Computed values

Cu in Fm-3m, Si-H pair (Si on Cu's site and interstitial H), 108-site supercell
functional: r2SCAN meta-GGA
remark: not checked against measurements
binding energy (of the most stable configuration found, positive if they attract): -0.005 eV